When trigonal BaMg2Bi2 [P-3m1] (-1.5% biaxial strain in the (0001) plane) is calculated with r²SCAN+rVV10, the calculated smallest direct gap is 1.011 eV.